Within DFT (r2SCAN), Co3MnSi2V2 [Pn-3m] is found to have a V/N of 11 A^3/atom. Within DFT (r2SCAN), the (201) surface of FeO [P42/mmc] is found to have an E_surf of 0.6 J/m². BeO5Si2 [Aem2] was studied in r²SCAN+rVV10, where its calculated bandgap energy equals 6.5 eV. Within DFT (r2SCAN), a (01-13) slab of Co4In3Pd2Sc3 [P-3m1] is found to have a vacuum work function of 3.9 eV. Within r²SCAN+rVV10, a (110) slab of Mn2Nb [Fd-3m] is found to have an E_surf of 2.5 J/m². Within DFT (r2SCAN), CuScO [P4/nmm] is found to have a net magnetic moment μ of 0.0 Bohr magnetons per atom. AuGaS2 [Ibam] was studied in r²SCAN+rVV10, where its ΔEf equals -0.5 eV atom⁻¹. Within r²SCAN+U, CaF7NiY [Pnma] is found to have a calculated bandgap energy of 5.4 eV. Within DFT-PBEsol, MnRu2Si2Ti [P-3m1] is found to have a V/N of 12 A^3/atom. Within DFT (r2SCAN), Ba3InSb4Y [P63mc] is found to have a ρ of 5.54 g cm⁻³, a ΔE vs. competing phases of 228 meV atom⁻¹, a cohesive energy per atom of 3.50 eV atom⁻¹ and a total DOS at the Fermi energy of 0.25 per eV per atom. Within r²SCAN+rVV10, Ge3As6S [C2/m] is found to have a V/N of 25 A^3/atom. phosphorus pentasulfide (P4S10) [R3] was studied in r²SCAN+D4, where its V/N equals 30 A^3/atom. A (120) slab of As4Te4 [P21/c] was studied in r²SCAN+rVV10, where its ionization potential (IP) equals 4.8 eV. Within DFT (r2SCAN), In2NiPd5 [I4mm] is found to have a ΔEf of -0.4 eV atom⁻¹. Pd7In5 [P2/m] was studied in DFT (r2SCAN), where its shear modulus equals 31 GPa and its elastic modulus (E) equals 85 GPa. Ba4H6LaO9Ti5 [R3m] was studied in DFT (r2SCAN), where its shear modulus equals 57 GPa and its elastic modulus (E) equals 145 GPa. Within DFT (r2SCAN), BHf3N5 [P2/m] is found to have a calculated bandgap energy of 0.0 eV. Within hybrid DFT (HSE06), BBaO4Y [Pnma] is found to have a V/N of 15 A^3/atom. Within DFT (r2SCAN), PdSb4V3 [Cmcm] is found to have a ρ of 7.43 g cm⁻³, a ΔE vs. competing phases of 22 meV atom⁻¹, a cohesive energy per atom of 3.83 eV atom⁻¹ and a total DOS at the Fermi energy of 0.11 per eV per atom. Within DFT (r2SCAN), O4Pb2Tc [P42/mbc] is found to have a net magnetic moment μ of 0.0 Bohr magnetons per atom. N7NbSi4 [F-43m] was studied in DFT (r2SCAN), where its ρ equals 3.69 g cm⁻³, its ΔE vs. competing phases equals 210 meV atom⁻¹ and its cohesive energy per atom equals 5.91 eV atom⁻¹. Ca2H6Ru [Fm-3m] was studied in r²SCANh, where its V/N equals 10 A^3/atom. Within DFT (r2SCAN), AlCuSn2 [P21] is found to have a V/N of 24 A^3/atom. Within r²SCAN+rVV10, OTe2V2 [I4/mmm] is found to have a maximum magnetic moment on an individual atom of 1.28 μ_B, a μ_0M_s of 0.00 T, an absolute value of the spin polarization at EF of 0.00 % and an energy gain of the FM state over the most stable alternative spin configuration of -60 meV per magnetic atom. Within DFT (r2SCAN), Ag2O5RuSc [Pnma] is found to have a net magnetic moment μ of 0.0 Bohr magnetons per atom. CaFeSi [P-6m2] was studied in DFT (r2SCAN), where its shear modulus equals 28 GPa and its elastic modulus (E) equals 72 GPa. Within r²SCAN+U, LaCoInO5 [R-3] is found to have a calculated bandgap energy of 1.2 eV. Within PBEsol+DMFT at 600 K with a fixed double counting, Fe5Ge3Nb4 [C2/m] (double counting: fixed, bands: pbesol, kelvin: 600) is found to have a DMFT magnetic-ion character of the band-edge states (lesser of the two edge values, 0 if there is no gap or a broad band defines it) of 0.00 %. Within DFT (r2SCAN), AlBe2Ge2N5 [P21] is found to have a ΔEf of -0.9 eV atom⁻¹. Be4CaMgP4 [P-3m1] was studied in r²SCANh, where its V/N equals 15 A^3/atom. Within DFT (r2SCAN), AgBi3CaRhTi [Pm] is found to have a V/N of 25 A^3/atom. Within DFT (r2SCAN), YCoGa [Pnma] is found to have a maximum magnetic moment on an individual atom of 1.48 μ_B, a μ_0M_s of 0.00 T, an absolute value of the spin polarization at EF of 0.00 % and an energy gain of the FM state over the most stable alternative spin configuration of -90 meV per magnetic atom.